Compound	Case	Theory	Remark	O 1s binding energy shift without final-state effects, relative to the O average in the defect-free film [eV]	Initial-state oxygen 1s core-electron binding energy minus that of the same atom without the defect [eV]
InGaZnO4 quenched into the amorphous state at 270 K ps⁻¹	O atom (bonded to 2 In and 1 Zn; 2.88 Å from the defect) at interstitial H (charge -1; as H on metal; nearest metals Ga at 1.7 Å, In at 2.0 Å, In at 2.7 Å, Ga at 3.1 Å and Ga at 3.1 Å)	DFT-r2SCAN	not checked against measurements; a learned potential made the glass; usually not the lowest form at this charge; without the cell's charged background, about 0.2 eV higher per unit of positive charge; with the core hole its sign may differ	-0.74	-0.23
a-InGaZnO (In:Ga:Zn = 3:1:2)	O atom (bonded to 2 In and 1 Ga; 3.01 Å from the defect) at an O vacancy (charge +2; the missing O was bonded to 3 In; nearest metals In at 2.1 Å, In at 2.2 Å, In at 2.6 Å, In at 2.7 Å and Zn at 3.6 Å)	DFT-r2SCAN	not checked against measurements; a learned potential made the glass; without the cell's charged background, about 0.2 eV higher per unit of positive charge; with the core hole its sign may differ	-0.07	0.05
amorphous In-Zn oxide (In:Zn = 1:1)	O atom (bonded to 3 In and 1 Zn; 2.59 Å from the defect) at an O vacancy holding two H (charge 0; as two H on metals; the missing O was bonded to 4 In; nearest metals In at 2.1 Å, In at 2.2 Å, In at 2.2 Å, In at 2.3 Å and Zn at 3.5 Å)	DFT-r2SCAN	not checked against measurements; a learned potential made the glass; with the core hole its sign may differ	0.24	0.00
a-InGaZnO (In:Ga:Zn = 5:1:3)	O atom (neighbours Zn at 2.11 Å (which has 4 O), In at 2.12 Å (5 O), Zn at 2.20 Å (5 O), In at 2.32 Å (5 O); 2.54 Å from the defect) at an O vacancy (charge +2; the missing O was bonded to 3 In; nearest metals In at 2.3 Å, In at 2.6 Å, In at 2.6 Å, Zn at 2.9 Å and In at 2.9 Å)	DFT-r2SCAN	not checked against measurements; a learned potential made the glass; without the cell's charged background, about 0.2 eV higher per unit of positive charge; with the core hole its sign may differ	0.38	0.69
amorphous GaZnO_x (Ga/Zn = 2/1)	O atom (bonded to 2 Ga and 1 Zn; 2.84 Å from the defect) at an O vacancy (charge +2; the missing O was bonded to 3 Ga; nearest metals Ga at 2.2 Å, Ga at 2.2 Å, Ga at 2.8 Å, Ga at 3.3 Å and Zn at 3.4 Å)	DFT-r2SCAN	not checked against measurements; a learned potential made the glass; includes a lasting rearrangement of the glass; without the cell's charged background, about 0.2 eV higher per unit of positive charge; with the core hole its sign may differ	0.86	0.17
amorphous In-Ga-Zn oxide (In:Ga:Zn = 4:2:3)	O atom (bonded to 1 In, 1 Ga and 2 Zn; 3.78 Å from the defect) at an O vacancy holding two H (charge +2; as one H on metal and a hydroxyl; the missing O was bonded to 3 In and 1 Zn; nearest metals In at 2.0 Å, Zn at 2.1 Å, In at 2.3 Å, In at 2.7 Å and Ga at 3.1 Å)	DFT-r2SCAN	not checked against measurements; a learned potential made the glass; without the cell's charged background, about 0.2 eV higher per unit of positive charge; with the core hole its sign may differ	0.35	-0.54
amorphous GaZnO_x (Ga/Zn = 1/1)	O atom (bonded to 2 Ga and 1 Zn; 3.77 Å from the defect) at interstitial H (charge -1; as H on metal; nearest metals Zn at 1.7 Å, Zn at 1.8 Å, Ga at 2.5 Å, Zn at 3.1 Å and Ga at 3.3 Å)	DFT-r2SCAN	not checked against measurements; a learned potential made the glass; usually not the lowest form at this charge; without the cell's charged background, about 0.2 eV higher per unit of positive charge; with the core hole its sign may differ	-0.61	0.04
a-InGaZnO (In:Ga:Zn = 2:1:2)	O atom (neighbours Zn at 1.92 Å (which has 4 O), Zn at 1.94 Å (4 O), In at 2.01 Å (4 O); 3.12 Å from the defect) at an O vacancy (charge +2; the missing O was bonded to 3 In; nearest metals In at 2.5 Å, In at 2.5 Å, In at 2.5 Å, In at 3.3 Å and Zn at 3.4 Å)	DFT-r2SCAN	not checked against measurements; a learned potential made the glass; includes a lasting rearrangement of the glass; without the cell's charged background, about 0.2 eV higher per unit of positive charge; with the core hole its sign may differ	0.20	0.34
a-InGaZnO (In:Ga:Zn = 10:1:1)	O atom (bonded to 4 In; 3.33 Å from the defect) at interstitial H (charge -1; as a hydroxyl; nearest metals Ga at 2.4 Å, In at 2.4 Å, Zn at 2.6 Å, In at 2.8 Å and In at 3.1 Å)	DFT-r2SCAN	not checked against measurements; a learned potential made the glass; metals trap two of the electrons, and in HSE06 such forms are almost never as stable as charge +1; includes a lasting rearrangement of the glass; without the cell's charged background, about 0.2 eV higher per unit of positive charge; with the core hole its sign may differ	0.04	-0.22
amorphous InZnO_x (In/Zn = 1/3)	O atom (bonded to 3 In and 1 Zn; 3.63 Å from the defect) at an O vacancy holding one H (charge +1; as H on metal; the missing O was bonded to 1 In and 3 Zn; nearest metals Zn at 2.0 Å, Zn at 2.0 Å, In at 2.4 Å, Zn at 2.4 Å and Zn at 3.2 Å)	DFT-r2SCAN	not checked against measurements; a learned potential made the glass; without the cell's charged background, about 0.2 eV higher per unit of positive charge; with the core hole its sign may differ	0.34	0.03
a-InGaZnO (In:Ga:Zn = 1:4:1)	O atom (bonded to 2 In and 1 Ga; 2.71 Å from the defect) at an O vacancy (charge +2; the missing O was bonded to 2 In and 1 Ga; nearest metals Ga at 2.2 Å, In at 2.5 Å, In at 2.6 Å, Ga at 3.1 Å and In at 3.4 Å)	DFT-r2SCAN	not checked against measurements; a learned potential made the glass; without the cell's charged background, about 0.2 eV higher per unit of positive charge; with the core hole its sign may differ	0.12	0.45
a-InGaZnO (In:Ga:Zn = 1:3:2)	O atom (bonded to 2 In and 2 Ga; 3.93 Å from the defect) at an O vacancy (charge +2; the missing O was bonded to 2 Ga and 1 Zn; nearest metals Ga at 2.3 Å, Zn at 2.7 Å, Ga at 3.2 Å, Ga at 3.4 Å and Zn at 3.5 Å)	DFT-r2SCAN	not checked against measurements; a learned potential made the glass; without the cell's charged background, about 0.2 eV higher per unit of positive charge; with the core hole its sign may differ	0.80	-0.06